At the DFT-HSE06 level, In6PBi2Sb3 in Cm (+1% uniaxial strain along [001]) shows a calculated VBM–CBM gap of 0.00 eV.

According to DFT-HSE06, Al3N2As in I-4m2 (-1.5% biaxial strain in the (001) plane) has a calculated VBM–CBM gap of 0.00 eV.